Computed values

MoReS4 (Pm, No. 6)
functional: PBE+D3(BJ)
average interlayer spacing: 6.003 Å

WMoTe4 (Cm)
functional: optB88-vdW
remark: doubtful
me*: 0.50 m_0

rock-salt ScSe (Fm-3m)
functional: MS2
remark: doubtful: it includes the strain energy of another functional's geometry
E_form: -1.69 eV/atom

In2TeSe (R3m, No. 160), 2D sheet, 2L
functional: PBE+D3(BJ)
average nearest-neighbor distance: 2.747 Å
vertical distance between the top and bottom atoms: 13.99 Å
average interlayer spacing: 8.519 Å

MgZnO2, (001) film, about 9 Å thick ({100} on the underlying cubic axes), with Sn for the outermost Zn
functional: HSE06@PBE
calculated smallest valence-to-conduction band gap at the same k-point: 3.697 eV

Th2SbO2I (P4mm, No. 99), Te_I, 1 in every 4 substituted
functional: DFT-PBEsol
remark: doubtful
substitution energy E_sub: 0.20 eV

MgSnPbBr6 (P312, No. 149)
functional: DFT (r2SCAN)
average volume per atom: 32.1 Å^3/atom

Al4P3As (Cm, No. 8), neutral V_Al (site 2 of 4), 32-atom host supercell
functional: DFT-PBEsol
remark: doubtful: the moment doesn't fit the electron count, so bands are partly filled on this k-mesh
net spin magnetisation per cell: 1.109 μ_B
largest atomic spin magnetic moment: 0.120 μ_B